DFT results

| Compound | Space group | Theory | Remark | Formation energy from the elements [eV atom⁻¹] |
|---|---|---|---|---|
| Cs2RuF2I3Br | Fmm2, no. 42 | PBEsol | - | -1.40 |
| NbCr6Sn5Ge | P-6m2, no. 187 | SCAN | doubtful: it includes the strain energy of another functional's geometry | 0.18 |
| ordered Mo0.5W0.5Rh2 | P-1, no. 2 | r2SCAN+SOC | doubtful: it includes the strain energy of another functional's geometry | -0.24 |
| Ti4V2C3N3 | P3m1, no. 156 | PET-MAD-S 1.6 (machine-learned potential) | - | -1.36 |
| Ni3Cu5In4 | P-3m1, no. 164 | PBEsol | - | -0.01 |
| RhCu3Ga3 | P63/m, no. 176 | PET-MAD-S 1.6 (machine-learned potential) | - | -0.26 |
| Zr3SnO8 | Immm | vdW-DF-C09 | doubtful: it includes the strain energy of another functional's geometry | -3.14 |
| ZnPS3 | R-3, no. 148 | r2SCAN+rVV10 | doubtful: it includes the strain energy of another functional's geometry | -0.60 |